nickel digermanide (NiGe2) (C2/m), under uniaxial strain of +3% in the [100] direction by r²SCAN -> density of states within about 0.2 eV of the Fermi level 0.329 states/eV per atom, energy relative to the unstrained cell 5.742 meV/atom, uniaxial stress, positive in tension 4.119 GPa
TiCr5Al2 (P-4m2) by rev-vdW-DF2 -> density of states within about 0.2 eV of the Fermi level 0.780 states/eV per atom
ZrTi2N3 (I4/mmm), under uniaxial strain of -0.75% in the [110] direction by BLYP -> density of states within about 0.2 eV of the Fermi level 0.419 states/eV per atom, energy relative to the unstrained cell 0.794 meV/atom, uniaxial stress, positive in tension -3.368 GPa
RhPt3 (Pm-3m), +2.4% biaxial strain in the (001) plane, other dimensions held by HISS -> density of states within about 0.2 eV of the Fermi level 1.250 states/eV per atom, mean Fermi velocity 3.866 10⁵ m/s, energy relative to the unstrained cell 27.47 meV/atom, mean in-plane stress, positive in tension 11.90 GPa
Hf5Pd (Cmmm), under uniaxial strain of +1% in the [100] direction by vdW-DF2 -> density of states within about 0.2 eV of the Fermi level 1.415 states/eV per atom, energy relative to the unstrained cell 0.848 meV/atom, uniaxial stress, positive in tension 1.109 GPa
Sr2Ni6Sn (C2/m) by optB86b-vdW -> density of states within about 0.2 eV of the Fermi level 0.906 states/eV per atom
V2Cr3 (I4/mmm) by MS-B86bl -> density of states within about 0.2 eV of the Fermi level 0.654 states/eV per atom
Hf2CAs (P63/mmc) by SCAN -> density of states within about 0.2 eV of the Fermi level 0.447 states/eV per atom
Mn2Fe3Sn3 (Pmmm) by mBEEF -> density of states within about 0.2 eV of the Fermi level 0.517 states/eV per atom, spin polarisation near the Fermi level -28.87 %, largest spin moment on one atom 3.424 μB
Co2AgAl (P4/mmm), on the lattice of Co2CuAl by HSE (remark: doubtful: it relaxed to a cell whose proportions differ from the given one's by over 8%) -> density of states within about 0.2 eV of the Fermi level 0.246 states/eV per atom, spin polarisation near the Fermi level -0.84 %, largest spin moment on one atom 1.832 μB
titanium monosilicide (TiSi) (P4/mmm) by r²SCAN -> density of states within about 0.2 eV of the Fermi level 0.536 states/eV per atom
Ru2BiO6 (P-31m), (0001) biaxial strain, ε = +2% by LAK (remark: doubtful: the average over energy may be far from the value at the Fermi level itself, and can even change the other way) -> density of states within about 0.2 eV of the Fermi level 0.758 states/eV per atom
ZrIrZn5 (P4/mmm) by DFT-LDA -> density of states within about 0.2 eV of the Fermi level 0.396 states/eV per atom
CaAuBi (P63mc), (0001) biaxial strain, ε = -1.5% by GGA-PBEsol -> density of states within about 0.2 eV of the Fermi level 0.181 states/eV per atom, energy relative to the unstrained cell 5.670 meV/atom, mean in-plane stress, positive in tension -2.368 GPa
2H-niobium diselenide (P63/mmc), uniaxial strain ∥ [1-100]: +4.5%, transverse dimensions constant by r²SCAN+SOC -> density of states within about 0.2 eV of the Fermi level 0.962 states/eV per atom
VPt2Se3Te3 (P31m) by rev-vdW-DF2 -> density of states within about 0.2 eV of the Fermi level 0.583 states/eV per atom, spin polarisation near the Fermi level 67.54 %, largest spin moment on one atom 1.392 μB
orthorhombic perovskite strontium molybdate(IV) (Imma), under uniaxial strain of +0.75% in the [001] direction by DFT-LDA (remark: doubtful) -> density of states within about 0.2 eV of the Fermi level 0.387 states/eV per atom
MnCo2Pt5Ni2 (P2/m) by optB86b-vdW -> density of states within about 0.2 eV of the Fermi level 1.076 states/eV per atom, spin polarisation near the Fermi level -39.12 %, largest spin moment on one atom 3.439 μB
Mn2InN (P63/mmc) by GGA-PBEsol (remark: not the ground state) -> density of states within about 0.2 eV of the Fermi level 0.870 states/eV per atom, spin polarisation near the Fermi level -21.72 %, shear modulus (Hill average) 78.80 GPa, Young's modulus (Hill average) 200.3 GPa, elastic constant C11 263.4 GPa, elastic constant C12 108.1 GPa
cobalt disilicide (CoSi2) (Pnnm) by revTPSS -> density of states within about 0.2 eV of the Fermi level 0.378 states/eV per atom
FeCo (Pnma), cell parameters taken from TiCo by DFT-LDA -> density of states within about 0.2 eV of the Fermi level 0.931 states/eV per atom, spin polarisation near the Fermi level -67.06 %, largest spin moment on one atom 2.879 μB [measured: unstrained Fe0.5Co0.5 (alloy): ordered moment 2.9 μB (for Fe, neutron diffraction)]
CoNi2Sn (P4/mmm) by DFT-LDA -> density of states within about 0.2 eV of the Fermi level 1.266 states/eV per atom, mean Fermi velocity 1.548 10⁵ m/s, spin polarisation near the Fermi level -48.92 %, largest spin moment on one atom 0.624 μB
SrWF6 (Fm-3m), I4/m before relaxation by r²SCAN (remark: doubtful: the average over energy may be far from the value at the Fermi level itself, and can even change the other way) -> density of states within about 0.2 eV of the Fermi level 1.951 states/eV per atom
CrCo (Pnma), pressurized to 20 GPa by LAK -> density of states within about 0.2 eV of the Fermi level 1.031 states/eV per atom